DFT results

bare RuAl(110) surface, surface Ru atom (bonded to H, 6 Al and 4 Ru, and to C of the adsorbate; 0.1 Å above the adsorbate-free surface's top heavy atom) beside reacted SiHMe3 (split into C2H6Si (on Ru), H (on Ru) and CH3 (on Ru)), θ = 1.00 nm⁻² / r2SCAN ΔSCF on r2SCAN+rVV10 geometries (remark: its lab check passed, but had no case like this; other products may be lower) / Ru 3d5/2 chemical shift referenced to the substrate's own Ru 3d5/2 line 0.14 eV / initial-state contribution to the Ru 3d5/2 core-level shift relative to the substrate peak 0.22 eV / relaxation contribution to the Ru 3d5/2 chemical shift with respect to the substrate peak -0.08 eV